DFT results

Formula	Space group	System	Functional	Remark	Result
La2Ni3MnSi4	P-4m2	-	HSE06	-	net magnetic moment μ 0.39 μB/atom
ordered Si0.5Ge0.375Sn0.125	Pmm2	+1.5% biaxial strain in the (010) plane	r2SCAN	-	longest Sn bond length in the first coordination shell 2.583 Å; εzz (z normal to the (010) plane) -0.606 %
LiO2I	Cmcm	-	LDA	doubtful: it relaxed to a cell whose proportions differ from the given one's by over 8%	atomic volume 14.5 Å³/atom
Sc3FeSn	Pm-3m	-	PET-OMat-S (machine-learned potential)	-	arithmetic mean of the Voigt and Reuss shear moduli 28.45 GPa; E_Hill 74.53 GPa; Poisson's ratio (Voigt–Reuss–Hill average) 0.310; aggregate compressional wave velocity VP 4.702 km/s; shear sound speed (polycrystalline) 2.469 km/s; Debye temperature from elastic constants 293.3 K
Fe3Co6Ni2Pd4	P1	-	EAM (force field)	-	lowest zone-center optical phonon frequency (negative if imaginary) 60.79 1/cm
In6GaP2Sb5	R3m	-	r2SCAN	-	calculated density 5.361 g/cm³; average distance from each atom to its closest neighbor 2.684 Å; unit-cell parameter a 4.468 Å; unit cell dimension c 76.81 Å; mean bond length between the P site and its 4 nearest neighbours 2.613 Å
C10H8Br2Cl2N2Pd	P-1	at 0.5 GPa	HSE06+D3(BJ)	-	lowest zone-center optical phonon frequency (negative if imaginary) 44.38 1/cm
Fe2Rh5Pt	I4/mmm	-1.5% biaxial strain in the (001) plane	PBEsol	-	atomic volume 13.3 Å³/atom
lithium hexafluorohafnate (Li2HfF6)	P-31m	at 6 GPa	QSGW	doubtful: the step to a band edge, which was taken from another method's bands, may not hold here	calculated energy band gap 13.99 eV
RhCoNi2Pt2	Cm	-	r2SCAN	-	net magnetic moment μ 0.94 μB/atom
Ge2ZrSnO6	Pm	-	HSE06	-	E_f -1.95 eV/atom
Ca8Rh	Fm-3m	-	HSE06	-	atomic volume 39.8 Å³/atom